compound	system	theory	remark	log10 of the high-pressure-limit rate constant (cm³ molecule⁻¹ s⁻¹) at 100 °C	log10 of the high-pressure-limit rate constant (cm³ molecule⁻¹ s⁻¹) at 200 °C	log10 of the high-pressure-limit rate constant (cm³ molecule⁻¹ s⁻¹) at 300 °C	log10 of the high-pressure-limit rate constant (cm³ molecule⁻¹ s⁻¹) at 400 °C
gas-phase reaction between BBr3 and CH3 yielding BBr2 and CH3Br by abstraction	-	transition-state theory with Eckart tunneling on PBE0-D3(BJ)//ωB97X-D3(BJ)	-	-25.7	-22.9	-21.1	-19.9
gas-phase reaction Hf(N(CH3)2)3Cp + SiH3OH → Hf(N(CH3)2)2(OSiH3)Cp + HN(CH3)2	second reactant: a molecular model of a lone silanol, in its smallest model; surface modeled: silica	transition-state theory with Eckart tunneling on r2SCAN-D4//ωB97X-D3(BJ)	not checked against measurements; overstated, as the saddle lies below the reactants	-12.8	-13.5	-13.9	-14.2
gas-phase reaction HfCpCl3 + Si(CH3)(OSiH3)3 → Hf(CH3)CpCl2 + SiCl(OSiH3)3	second reactant: a molecular model of a methyl; surface modeled: a low-k organosilicate	transition-state theory with Eckart tunneling on ωB97M-V//ωB97X-D3(BJ)	not checked against measurements; another of the model's groups binds in the highest saddle, which may lie too low	-39.8	-35.3	-32.2	-30.1
gas-phase proton-transfer reaction In(CH3)3 + N2H4 → In(NH2NH)(CH3)2 + CH4	-	transition-state theory with Eckart tunneling on ωB97M-V//ωB97X-D3(BJ)	this method missed its lab check on rates	-23.5	-21.7	-20.4	-19.4
gas-phase reaction between TiCl4 and CH3 yielding TiCl3 and CH3Cl by abstraction	-	transition-state theory with Eckart tunneling on PBE0-D3(BJ)//ωB97X-D3(BJ)	not checked against measurements	-15.4	-14.6	-14.0	-13.6
gas-phase reaction MoO2Br2 + SiCl(OSiH3)3 → MoO2BrCl + SiBr(OSiH3)3	second reactant: a molecular model of a chloride; surface modeled: silica	transition-state theory with Eckart tunneling on PBE0-D3(BJ)//ωB97X-D3(BJ)	not checked against measurements	-33.1	-29.8	-27.6	-26.0
the gas-phase ligand exchange TaF5 + Al(CH3)3 → Ta(CH3)F4 + Al(CH3)2F	-	transition-state theory with Eckart tunneling on PW6B95-D3(BJ)//ωB97X-D3(BJ)	not checked against measurements; in ωB97M-V at 300 °C it's limited by collisions, so only an upper bound; overstated, as the saddle lies below the reactants	-9.5	-9.5	-9.5	-9.5
exchange reaction NbCl5(g) + Al(CH3)3(g) → Nb(CH3)Cl4(g) + Al(CH3)2Cl(g)	-	transition-state theory with Eckart tunneling on ωB97M-V//ωB97X-D3(BJ)	not checked against measurements; in ωB97M-V at 300 °C it's limited by collisions, so only an upper bound; overstated, as the saddle lies below the reactants	-9.5	-9.5	-9.6	-10.0
exchange reaction RuF5(g) + AlH3(g) → RuHF4(g) + AlH2F(g)	-	transition-state theory with Eckart tunneling on CCSD(T)//ωB97X-D3(BJ)	not checked against measurements; part of the path wasn't followed, so the barrier may be higher; overstated, as the saddle lies below the reactants; the pair may be trapped as a complex; its basis overbinds saddles with such heavy atoms, so the barrier is probably too low	-9.4	-9.6	-10.0	-10.3
gas-phase abstraction Ru(cymene)(chd) + OH → Ru(cyclo[C(CH(CH3)2)CHCHC(CH2)CHCH])(chd) + H2O	chd: 1,3-cyclohexadiene, cymene: p-cymene	transition-state theory with Eckart tunneling on PBE0-D3(BJ)//ωB97X-D3(BJ)	not checked against measurements; overstated, as the saddle lies below the reactants	-9.3	-9.2	-9.3	-9.5
gas-phase reaction between AlCl3 and SiH3 yielding AlCl2 and SiH3Cl by abstraction	-	transition-state theory with Eckart tunneling on ωB97M-V//ωB97X-D3(BJ)	-	-17.8	-16.9	-16.2	-15.8
gas-phase reaction MoO2Br2 + C6H5OH → MoO(OC6H5)(OH)Br2	second reactant: a molecular model of a phenolic hydroxyl; surface modeled: an oxidised carbon mask, or a resist	transition-state theory with Eckart tunneling on PBE0-D3(BJ)//ωB97X-D3(BJ)	not checked against measurements	-24.1	-22.5	-21.3	-20.5
the gas-phase oxidative addition Ir(CH2CHCH2)(CO)3 + HCl → IrH(CH2CHCH2)Cl(CO)3	-	transition-state theory with Eckart tunneling on ωB97M-V//ωB97X-D3(BJ)	this method missed its lab check on rates; may be far slower at low pressure	-26.9	-23.9	-21.9	-20.5
gas-phase abstraction Ir(EtCp)(chd) + CH3 → Ir(cyclo[CH2CHCHCHCHCH])(EtCp) + CH4	chd: 1,3-cyclohexadiene	transition-state theory with Eckart tunneling on ωB97M-V//ωB97X-D3(BJ)	not checked against measurements	-17.9	-17.1	-16.4	-16.0
exchange reaction TiCl4(g) + Al(CH3)3(g) → Ti(CH3)Cl3(g) + Al(CH3)2Cl(g)	-	transition-state theory with Eckart tunneling on r2SCAN-D4//ωB97X-D3(BJ)	not checked against measurements; overstated, as the saddle lies below the reactants	-13.9	-14.0	-14.0	-14.0
the gas-phase ligand exchange Ta(CH3)3Cl2 + SiH2Cl2 → Ta(CH3)2Cl3 + SiH2ClCH3	-	transition-state theory with Eckart tunneling on ωB97M-V//ωB97X-D3(BJ)	not checked against measurements	-35.1	-30.9	-28.2	-26.2